Computed values

| Crystal | Symmetry | Functional | Incompressibility [GPa] |
|---|---|---|---|
| HfTi2Nb3C5N | Cm | MACE-MPA-0 (machine-learned potential) | 289 |
| trigonal ordered GaTe0.75S0.25 | P3m1 | PET-OMat-S+D3(BJ) (machine-learned potential) | 25 |
| W2Mo2Se6TeS | P3m1 | PBE+D3(BJ) | 56 |
| chalcopyrite magnesium silicon arsenide | - | DFT-PBEsol | 63 |